[DFT-r2SCAN] (001)-oriented YCo2Ge2 surface (I4/mmm) (remark: on the Y side of (001), next to Y): energy of H2's fragments side by side in r2SCAN = -0.51 eV
[DFT-r2SCAN] Hf2NiP (P21/m), (10-1) surface (remark: on (10−1), next to Hf and Ni): energy of H2's fragments side by side in r2SCAN = -1.73 eV
[DFT-r2SCAN] Ni4GeSi3 (P21/m), (012) surface (remark: on (012), next to Ni and Si): energy of H2's fragments side by side in r2SCAN = 0.17 eV
[DFT-r2SCAN] (001)-oriented Ce2AlGe6 surface (C2/m) (remark: on (001), next to Ge): energy of H2's fragments side by side in r2SCAN = -0.46 eV
[DFT-r2SCAN] (010)-oriented Sc2Co5B4 surface (Fmmm) (remark: on (010), next to Co and Sc): energy of H2's fragments side by side in r2SCAN = -2.60 eV
[DFT-r2SCAN] Cs3TiTe3 (C2/m), (11-1) surface (remark: on (11−1), next to Cs and Ti): energy of H2's fragments side by side in r2SCAN = 0.26 eV
[DFT-r2SCAN] (010)-oriented Ag2HgGeTe3S surface (Cm) (remark: on (010), next to Ag, Hg and Te): energy of H2's fragments side by side in r2SCAN = 0.64 eV
[DFT-r2SCAN] (110)-oriented Ta3W2 surface (I4/mmm) (remark: on (110), next to Ta and W): energy of H2's fragments side by side in r2SCAN = -2.10 eV
[DFT-r2SCAN] (11-21)-oriented YMgAl surface (P-62m) (remark: on the MgAl side of (11−21), next to Al, Mg and Y): energy of H2's fragments side by side in r2SCAN = -1.48 eV
[DFT-r2SCAN] Zr2TlC (P63/mmc), (0001) surface (remark: on the Zr side of (0001), next to Zr): energy of H2's fragments side by side in r2SCAN = -2.59 eV
[DFT-r2SCAN] Li2CuO2 (Immm), (011) surface (remark: on (011), next to Cu and O): energy of H2's fragments side by side in r2SCAN = 0.61 eV
[DFT-r2SCAN] (110)-oriented La6Mg22Al surface (Fm-3m) (remark: on the La2Mg10Al side of (110), next to La and Mg): energy of H2's fragments side by side in r2SCAN = -1.34 eV